Computed values

With LDA, we obtain for TaHfS2Te2 (P2/m) an average DOS within approximately ±0.2 eV of the Fermi level of 0.501 states/eV per atom.

Calculations on CaSrCl4 (R-3m) with rev-vdW-DF2 yield a formation energy from the elements of -2.7 eV/atom.

With PBEsol, we obtain for a (11-20)-oriented surface of Pb3SSeTe (P3m1) (8.7 Å thick layer) a calculated electronic band gap of 1.1 eV.

With r²SCAN, we obtain for a (010)-oriented surface of WHfO4 (Cmmm) (14.0 Å thick layer) an average DOS within approximately ±0.2 eV of the Fermi level of 0.637 states/eV per atom.

Calculations on neutral interstitial Ba in Zr2PbBaO6 (Amm2) (vs. pure elements, 30 atoms/cell) with r²SCAN (remark: doubtful: it includes the strain energy of another functional's geometry) yield a ΔE_f of 2.5 eV.

With r²SCAN, we obtain for a neutral In vacancy defect in InScN2 (P3m1) (referenced to the elemental phases, 36 atoms per supercell, biaxial ε_∥ = -2% in (0001)) (remark: doubtful: it includes the strain energy of another functional's geometry) a ΔE_f of 6.7 eV.

Calculations on Pb3NiP4 (I-42m) with PBE (remark: without LO-TO splitting) yield a highest phonon wavenumber at q = 0 (without LO–TO splitting) of 326 cm-1.

With HSE06@PBE, we obtain for a nanosheet of SiMoN2H4 (Amm2) (layer count 2) a calculated direct band gap of 3.212 eV.

Calculations on ScInO3 (R-3) with r2SCAN+rVV10 yield a conduction-band effective mass of 0.45 m_0.

With WC, we obtain for MoWGeSi3 (Amm2) a calculated electronic band gap of 0.0 eV.

With r²SCAN, we obtain for a neutral Si vacancy defect (site 2 of 2) in Pd6Si2Ge (P3) (vs. pure elements, 27 atoms/cell) (remark: doubtful: it includes the strain energy of another functional's geometry) a ΔE_f of 2.4 eV.

With HSE06, we obtain for Ti3Zr3Pb6O17Cl (Cm) a calculated maximum bandgap in the neighbourhood of the Fermi energy of 3.466 eV and a calculated HOMO-LUMO energy gap ΔE_HL of 0.000 eV.

Calculations on AlGa2Sb3 (Imm2) with PBEsol yield a calculated direct band gap of 0.502 eV.

With LDA, we obtain for a (11-20)-oriented surface of Y2ClF (R3m) (3.7 Å thick layer) a work function of 2.5 eV.

With PBEsol, we obtain for SnGeSb2Te5 (Cm) a shortest interatomic distance of 2.820 Å.

With PBEsol, we obtain for a (001)-oriented surface of alpha-cristobalite-like carbon dioxide (5.6 Å thick layer) a valence band maximum below the vacuum level of 9.0 eV.

With r2SCAN+rVV10, we obtain for Ag3Ca3AsP2 (P-62m) a formation energy from the elements of -0.9 eV/atom.

Calculations on Zn2Mg2Si4P3N5 (P1) with PBE yield a formation energy from the elements of -0.6 eV/atom.

Calculations on a (001)-oriented surface of triclinic ruthenium tetraphosphide (18.5 Å thick layer) with LDA yield a ⟨d_NN⟩ of 2.202 Å, an extent of the slab's atomic coordinates along the surface normal of 17.61 Å and a shortest interatomic distance of 2.152 Å.

With RPBE, we obtain for Si at the P position in hexagonal sodium phosphide (P63/mmc) (1 of 6 replaced) a total spin moment per cell of 1 Bohr magnetons and a largest local magnetic moment (spin contribution) of 0.164 Bohr magnetons.

With PBEsol, we obtain for a (11-20) film of InBP2 (about 7 Å thick (on the ordered crystal's own axes), with As for the outermost P) a valence band maximum below the vacuum level of 4.9 eV.

Calculations on a neutral Si vacancy defect (4-fold site) in Si2CGe (Pmn21) (vs. pure elements, 32 atoms/cell) with r2SCAN+D3(BJ) (remark: doubtful: it includes the strain energy of another functional's geometry) yield a ΔE_f of -0.4 eV.

With MACE-MPA-0 (machine-learned potential), we obtain for LaNaOSe (R3m) a formation energy from the elements of -2.2 eV/atom.

Calculations on MgZn2S2Se (P3m1) with PBE yield a formation energy from the elements of -0.9 eV/atom.